We ran r2SCAN meta-GGA on B trapped at a vacancy of Al in Ta2AlC in P63/mmc (B next to 4 Al and 6 Ta) (remark: not checked against measurements; the lowest interstitial has a host atom off its site, which may take a high barrier to reach; in the undisturbed crystal it would dissolve less, bind to vacancies more strongly and perhaps move faster) and found that its ZPE-uncorrected E_bind(B_i–vacancy) with attraction taken as positive is 1.23 eV and its vacancy trapping energy of interstitial boron with zero-point correction (positive when trapping is favorable) is 1.32 eV.